[GAM] cubic AgBC4N4 (silver tetracyanoborate) in P-43m, ε_biax = +0.8% in the (001) plane: volume = 20.0 Å³ per atom
[SevenNet-l3i5 (machine-learned potential)] Ti5Se4 in I4/m: shear modulus (Hill average) = 34.18 GPa, Young's modulus (Hill average) = 89.96 GPa, elastic constant C11 = 114.0 GPa, elastic constant C12 = 75.40 GPa, elastic constant C13 = 55.47 GPa, elastic constant C33 = 133.0 GPa
[PBEsol+SOC] tetragonal Fe4Ir2GaSn in P-4m2: net magnetic moment = 1.28 μB per atom
[rMS-RPBEl] rhombohedral InMgSb in R3m: density of states within about 0.2 eV of the Fermi level = 0.333 states/eV per atom
[GGA-PBEsol] tetragonal Sc3HfZn4 in P4/mmm: elastic constant C33 = 125.2 GPa, elastic constant C44 = 77.64 GPa, Poisson's ratio (Hill average) = 0.281, longitudinal speed of sound in a polycrystal = 4.828 km/s, transverse speed of sound in a polycrystal = 2.667 km/s, elastic Debye temperature = 338.9 K
[rMGGAC] monoclinic Au3POSe3 in Cm: computed band gap = 0.00 eV
[PBE0] tetragonal AuCd2AlTe4 in I-42m: computed smallest direct gap = 1.868 eV
[AM05] Mg3HfTi2Pd6 in Cmmm (remark: doubtful: it includes the strain energy of another functional's geometry): formation energy = -0.63 eV per atom
[LDA] trigonal Ge4Si7C in P3m1, ε_biax = -0.75% in the (0001) plane: energy relative to the unstrained cell = 1.398 meV/atom, mean in-plane stress, positive in tension = -1.583 GPa
[r²SCAN] hexagonal Zr3Rh2Ga4 in P-6, P = 4 GPa: lattice constant a = 6.885 Å, lattice constant c = 3.670 Å, density = 8.359 g/cm³, mean distance to the nearest neighbour = 2.630 Å, shortest distance from Zr to its first shell of neighbours = 2.756 Å, longest distance from Zr to its first shell of neighbours = 3.073 Å
[r²SCAN] rhombohedral Cd2HgZn2Se5 in R3m: formation energy = -0.66 eV per atom
[optPBE-vdW] monoclinic PbCoF4 in C2/m: mean electron effective mass = 5.01 electron masses
[GGA-PBEsol] tetragonal Rb2LiAuH6 in I4/mmm, under uniaxial strain of +1% in the [100] direction, other dimensions fixed (remark: doubtful: two programs disagree under PBEsol): mean electron effective mass = 0.77 electron masses
[LAK] MnP-type iridium monosilicide in Pnma, +4.5% axial strain in the [010] direction: density of states within about 0.2 eV of the Fermi level = 0.488 states/eV per atom
[PET-MAD-S 1.6 (machine-learned potential)] rock salt gallium monoarsenide in Fm-3m, lattice parameters set to GaP values: longitudinal speed of sound in a polycrystal = 5.492 km/s, transverse speed of sound in a polycrystal = 2.709 km/s, elastic Debye temperature = 354.4 K [observed: unstrained GaAs (F-43m): longitudinal speed of sound = 5.09 km/s (298 K), transverse speed of sound = 3.35 km/s (300 K); unstrained GaAs (zincblende, F-43m): Debye temperature = 344 K (300 K)]
[mBEEF] tetragonal Sc4Au3Cu in P4/mmm, ε_biax = -0.75% in the (001) plane: density of states within about 0.2 eV of the Fermi level = 0.605 states/eV per atom